At the r2SCAN+rVV10 level, the (110) surface of Y-Ru-Ni compound Y₅Ru₄Ni (P4/mmm, No. 123) (9.5 Å thick) shows a surface energy γ of 1.88 J m⁻². At the r2SCAN+SOC level, the (010) surface of magnesium tin antimonide (MgSn₂Sb₂) (Cmc2₁, No. 36) (8.6 Å thick) (remark: doubtful: it includes the strain energy of another functional's geometry) shows a surface energy γ of 0.23 J m⁻². According to HSE06 hybrid DFT, the (0001) surface of rhodium (Rh) (R3̄m, No. 166) (13.1 Å thick) (remark: doubtful: it includes the strain energy of another functional's geometry) has a surface energy γ of 2.00 J m⁻². At the r2SCAN meta-GGA level, the (100) surface of yttrium copper oxide (Y₂Cu₂O₅) (C2/m, No. 12) (5.7 Å thick) shows a surface energy γ of 0.85 J m⁻². According to SevenNet-0 (machine-learned potential), the (010) surface of Ba₆O₅F (C2/m, No. 12) (5.8 Å thick) has a surface energy γ of 0.93 J m⁻². At the HISS level, the (100) surface of Mn-Pd-Ni-Ga compound MnPdNiGa (I4̄m2, No. 119) (7.6 Å thick) (remark: doubtful: it includes the strain energy of another functional's geometry) shows a surface energy γ of 1.47 J m⁻². At the DFT-LDA level, the (100) surface of PdZn8 (I4/mmm) (8.1 Å film) (remark: doubtful: it includes the strain energy of another functional's geometry) shows a surface energy γ of 1.72 J m⁻². At the N12 level, the (001) surface of calcium silver gallium nitride (Ca₂AgGaN) (P2₁/m, No. 11) (22.1 Å thick) (remark: doubtful: it includes the strain energy of another functional's geometry) shows a surface energy γ of 0.58 J m⁻².